Calculated properties

ZnAl5S8 in I-4m2 by rev-vdW-DF2 -> density of states within about 0.4 eV of the Fermi level 0.170 states/eV per atom
La4PdPtN4 in Cmmm by vdW-DF3-opt2 -> bulk modulus 123 GPa
Pd8Au3, (100)-oriented film, about 8 Å thick ({510} on the underlying cubic axes) by HSE06 -> computed band gap 0.0 eV
TaNb2Si6 in C222, (001) face, 6.6 Å film by MS-B86bl (remark: doubtful: it includes the strain energy of another functional's geometry) -> surface energy 2.4 J/m²
In3Al3P5As in P1, neutral P vacancy (site 2 of 5), 24-atom cell, from the pure elements by AM05 (remark: doubtful: it includes the strain energy of another functional's geometry) -> formation energy 2.9 eV
HfAu5 in Cmmm, (010) face, 12.0 Å film by PBEsol -> density of states within about 0.2 eV of the Fermi level 0.536 states/eV per atom
La2Te5 in P21/m, P substituting for Te (site 5 of 5), 1 in 20 by r²SCAN+D3(BJ) -> density of states within about 0.4 eV of the Fermi level 0.208 states/eV per atom
Zr2PdSe6 in C2/m by BEEF-vdW (remark: doubtful: it includes the strain energy of another functional's geometry) -> formation energy -0.8 eV per atom
Mg2Zn2Al in P4/mbm, (100) surface, 13.2 Å film by PBEsol -> work function 3.8 eV
V2Pd3 in Cmcm, (001) face, 8.7 Å film by MS-B86bl -> work function 4.6 eV
Ta3WCo8 in P3m1, niobium replacing tantalum (Nb(Ta)) (next to 12 Co, 1 Ta and 3 W), 1 in 9 by r²SCAN -> substitution energy 0.2 eV
TaNb3N4O4 in C2 by r²SCAN -> bulk modulus 204 GPa